When one Ag interstitial in organosilicate glass (SiCOH) with one CH3 per Si (in the -1 charge state, mean over the most stable site of each cell) is calculated with r²SCAN (remark: the glass is a bond-switching model), the QTAIM charge of Ag is 0.05 e and the total magnetic moment is 0.0 Bohr magnetons.

We ran r²SCAN on Ag on Nb's site in Nb (Im-3m) and found that its q_Bader(Ag) is -1.09 e, its magnetic moment on the Ag atom is 0 Bohr magnetons, its trace of the relaxation volume tensor is -0.9 Å^3 and its closest Ag-Nb contact is 2.91 angstrom.